Calculated properties

dissociative ionization of gaseous As(SH)2 by electron impact to give As(SH) + SH⁺ + 2 e⁻ by ωB97M-V//ωB97X-D3(BJ) (remark: not checked against measurements) → 0 K thermochemical limit for the reaction 12.92 eV